Computed values

[r2SCAN-D4//ωB97X-D3(BJ)] the gas-phase dissociative electron attachment e⁻ + CF3CN → CF3⁻ + CN, parent molecule: trifluoroacetonitrile (remark: not checked against measurements): 0 K thermochemical limit for the reaction = 3.12 eV
[CCSD(T)//ωB97X-D3(BJ)] gas-phase ion-pair formation e⁻ + Ru(allyl)(CO) → Ru(CO)⁺ + allyl⁻ + e⁻ (remark: not checked against measurements; some of this molecule's thresholds have a large triples correction): 0 K thermochemical limit for the reaction = 10.07 eV
[B2GP-PLYP-D3(BJ)//ωB97X-D3(BJ)] gas-phase dissociative ionization e⁻ + IrCp(CNMe) → IrCp⁺ + CNMe + 2 e⁻, CNMe: methyl isocyanide (remark: not checked against measurements; a ground state's spin is unsure): 0 K thermochemical limit for the reaction = 9.45 eV
[r2SCAN-D4//ωB97X-D3(BJ)] dissociative electron capture by gaseous VOBr to give VO⁻ and atomic bromine (remark: not checked against measurements): 0 K thermochemical limit for the reaction = 2.83 eV
[PBE0-D3(BJ)//ωB97X-D3(BJ)] the gas-phase dissociative ionization e⁻ + InH3(NMe3) → InH3 + NMe3⁺ + 2 e⁻ (remark: not checked against measurements): 0 K thermochemical limit for the reaction = 8.45 eV
[r2SCAN-D4//ωB97X-D3(BJ)] dissociative electron capture by gaseous CBr2 to give CBr⁻ and atomic bromine (remark: not checked against measurements): 0 K thermochemical limit for the reaction = 1.15 eV
[ωB97M-V//ωB97X-D3(BJ)] ion-pair production in the gas phase (e + AlCl2(OH2) → AlCl(OH2)⁺ + Cl⁻ + e) (remark: not checked against measurements): 0 K thermochemical limit for the reaction = 7.45 eV
[PBE0-D3(BJ)//ωB97X-D3(BJ)] ion-pair production in the gas phase (e + C2HF3 → C2F3⁺ + H⁻ + e), parent molecule: trifluoroethylene (remark: not checked against measurements; a ground state's spin is unsure): 0 K thermochemical limit for the reaction = 14.10 eV
[B2GP-PLYP-D3(BJ)//ωB97X-D3(BJ)] gas-phase dissociative ionization e⁻ + SnMe3(iPr) → SnMe3 + iPr⁺ + 2 e⁻ (remark: not checked against measurements): 0 K thermochemical limit for the reaction = 9.98 eV
[r2SCAN-D4//ωB97X-D3(BJ)] gas-phase OH⁺ formation via e⁻ + V(OH)4 → V(OH)3 + OH⁺ + 2e⁻ (remark: not checked against measurements): 0 K thermochemical limit for the reaction = 17.18 eV
[PBE0-D3(BJ)//ωB97X-D3(BJ)] ion-pair production in the gas phase (e + WHCl3 → WCl3⁺ + H⁻ + e) (remark: not checked against measurements; a ground state's spin is unsure): 0 K thermochemical limit for the reaction = 10.37 eV
[CCSD(T)//ωB97X-D3(BJ)] ion-pair production in the gas phase (e + SbOBr → SbO⁺ + Br⁻ + e) (remark: not checked against measurements): 0 K thermochemical limit for the reaction = 7.53 eV
[PBE0-D3(BJ)//ωB97X-D3(BJ)] the gas-phase dissociative ionization e⁻ + BMe(OEt) → B(OEt)⁺ + CH3 + 2 e⁻ (remark: not checked against measurements): 0 K thermochemical limit for the reaction = 11.20 eV
[ωB97M-V//ωB97X-D3(BJ)] gas-phase ion-pair formation e⁻ + AlF3(NCMe) → AlF3⁻ + MeCN⁺ + e⁻, NCMe: acetonitrile (remark: not checked against measurements): 0 K thermochemical limit for the reaction = 12.36 eV
[CCSD(T)//ωB97X-D3(BJ)] gas-phase dissociative electron attachment e⁻ + SbH2Et → SbHEt⁻ + H (remark: not checked against measurements): 0 K thermochemical limit for the reaction = 1.63 eV
[PBE0-D3(BJ)//ωB97X-D3(BJ)] gas-phase dissociative electron attachment e⁻ + ZrCpF3 → ZrCpF2⁻ + F (remark: not checked against measurements): 0 K thermochemical limit for the reaction = 5.92 eV
[r2SCAN-D4//ωB97X-D3(BJ)] gas-phase dissociative ionization e⁻ + ZnMe2(PMe3) → ZnMe(PMe3) + CH3⁺ + 2 e⁻ (remark: not checked against measurements): 0 K thermochemical limit for the reaction = 13.04 eV
[r2SCAN-D4//ωB97X-D3(BJ)] gas-phase dissociative ionization e⁻ + SbMe2 → SbMe + CH3⁺ + 2 e⁻ (remark: not checked against measurements): 0 K thermochemical limit for the reaction = 12.25 eV
[CCSD(T)//ωB97X-D3(BJ)] gas-phase dissociative ionization e⁻ + SnMe2 → SnMe⁺ + CH3 + 2 e⁻ (remark: not checked against measurements): 0 K thermochemical limit for the reaction = 9.14 eV
[ωB97M-V//ωB97X-D3(BJ)] the gas-phase dissociative ionization e⁻ + PtMe2(cod) → PtMe2⁺ + cod + 2 e⁻, cod: 1,5-cyclooctadiene (remark: not checked against measurements): 0 K thermochemical limit for the reaction = 10.84 eV
[PBE0-D3(BJ)//ωB97X-D3(BJ)] gas-phase dissociative ionization e⁻ + AlMe2(NCO) → AlMe(NCO)⁺ + CH3 + 2 e⁻ (remark: not checked against measurements): 0 K thermochemical limit for the reaction = 10.33 eV
[CCSD(T)//ωB97X-D3(BJ)] gas-phase SiH3⁺ formation via e⁻ + Mg(SiH3)2 → Mg(SiH3) + SiH3⁺ + 2e⁻ (remark: not checked against measurements): 0 K thermochemical limit for the reaction = 10.64 eV
[PBE0-D3(BJ)//ωB97X-D3(BJ)] ion-pair production in the gas phase (e + NFBr → NF⁺ + Br⁻ + e) (remark: not checked against measurements): 0 K thermochemical limit for the reaction = 10.66 eV
[ωB97M-V//ωB97X-D3(BJ)] dissociative electron attachment to gas-phase GaHCl yielding H⁻ and GaCl (remark: not checked against measurements): 0 K thermochemical limit for the reaction = 0.15 eV